Simulation summary

LaZnAlP2O (Pmn21, no. 31) by HSE06 → volume per atom 19.6 Å^3/atom
(11-20)-oriented InSn4 surface (P6/mmm, no. 191) by r2SCAN → E_surf 0.42 J m-2
CuFe4Au3O8 (R-3m, no. 166) by r²SCAN+U (remark: the magnetic order is undecided) → largest local moment 3.98 μ_B, net magnetization 0.60 T, energy by which FM order is favored over the best competing order -9 meV per magnetic atom
RaThAuHgPb2 (P3m1, no. 156) by r2SCAN → Allen-Dynes logarithmic average frequency ωln calculated with the r2SCAN functional 6.9 meV, λ⟨ω²⟩ 23 meV²
BeZrSe (P-3m1, no. 164) by PBEsol → E_f -0.69 eV per atom
ordered Sn0.5Ge0.5S (Pmn21, no. 31) by G₀W₀@r²SCAN → theoretical difference between the direct and fundamental G0W0 band gaps without excitonic effects 0.40 eV
Li4Zr3S8 (R-3m) by r2SCAN → theoretical energy band gap 1.40 eV
AlSiP3 (Pnma, no. 62) by r²SCAN+rVV10 → net magnetization 0.00 μB/atom